Simulation summary

Task: estimate the r2SCAN meta-GGA result for Sc7Hf2 [P-31m].
Answer: unscreened plasma frequency 2.05 eV, rms band velocity at the Fermi level 1.90 ×10⁵ m/s, figure of merit ρ0λ 24.0 ×10⁻¹⁶ Ω m², ωp,min 1.75 eV, plasma frequency along the direction where it is highest 2.18 eV and best-axis ρλ 21.4 ×10⁻¹⁶ Ω m²

Q: What does r2SCAN+rVV10 give for Tl2NdSmS4 [P2/m]?
A: The hole effective mass mh* normal to the (001) plane is 0.22 m₀, the hole mass along the b-axis is 0.51 m₀ and the hole effective mass along the a axis is 0.51 m₀.

Task: estimate the r2SCAN meta-GGA result for LaNiRh [P-6m2].
Answer: wavelength at the reflectance minimum 480 nm and reflectance R(λ_dip) 55 %

Task: estimate the r2SCAN meta-GGA result for ScHf3Pt4 [Pm].
Answer: average volume per atom 18.6 Å3/atom

Q: What does r2SCAN+rVV10 give for C6H4BaN2O5 [P-1]?
A: The nearest-neighbour bond length d(C–H) is 1.08 Å, the nearest-neighbour bond length d(O–N) is 1.25 Å, the nearest-neighbour bond length d(C–O) is 1.26 Å, the nearest-neighbour bond length d(C–N) is 1.34 Å, the distance between nearest carbon atoms is 1.39 Å and the nearest-neighbour bond length d(Ba–O) is 2.67 Å.

Q: What does r2SCAN meta-GGA give for CaNi4In [F-43m]?
A: The net magnetic moment μ is 0.10 Bohr magnetons per atom.

Task: estimate the r2SCAN+rVV10 result for La3Se5 [P6_3/mcm].
Answer: La 5d PDOS at EF (states/eV/La atom) 0.012, La 4f PDOS at EF (states/eV/La atom) 0.010 and Se 4p PDOS at EF (states/eV/Se atom) 0.075

Task: estimate the r2SCAN meta-GGA result for HfRhIrIn [I-4m2].
Answer: C11 297 GPa, C12 146 GPa, C13 164 GPa, C33 306 GPa, C44 109 GPa and C66 128 GPa

Task: estimate the r2SCAN + spin-orbit coupling result for RbTlMgCl6 [P312].
Answer: valence-band spin-splitting energy 5 meV and conduction-electron spin splitting 0.00 meV

Task: estimate the r2SCAN+rVV10 result for C8H30N4O24Sc2 [P-1].
Answer: average volume per atom 9.1 Å3/atom

Q: What does r2SCAN+rVV10 give for RbKSnSe2S [P-1]?
A: The nearest-neighbour bond length d(Sn–S) is 2.47 Å, the nearest-neighbour bond length d(Sn–Se) is 2.47 Å, the nearest-neighbour bond length d(K–Se) is 3.25 Å and the nearest-neighbour bond length d(Rb–Se) is 3.44 Å.

Q: What does r2SCAN meta-GGA give for V3Mn2Al [P4mm]?
A: The electric field gradient Vzz at Al is -0.49 ×10²¹ V/m², the asymmetry parameter of the electric field gradient at Al is 0.00, the magnitude of the Al quadrupole coupling constant is 1.75 MHz and the highest Al NQR frequency is 0.524 MHz.